With r2SCAN+rVV10, we obtain for RuBi4 in P4/nbm an average partial charge on ruthenium by Bader partitioning of -0.51 e and an average partial charge on bismuth by Bader partitioning of 0.13 e.